NiCoScHf in Amm2, No. 38 by SevenNet-0 (machine-learned potential) → K0 118 GPa
In2YRbI6 in R3, No. 146 by PBEsol → K0 11 GPa